Ag7 Pd2 (P-62m)
functional: DFT (LDA)
remark: doubtful: it includes the strain energy of another functional's geometry
energy of formation: 0.0 eV/atom

TaPtAl (F-43m), neutral Al-on-Pt antisite, 24-atom cell
functional: optB88-vdW+SOC
remark: doubtful
net spin moment of the cell: 0.108 μB
largest spin moment on one atom: 0.012 μB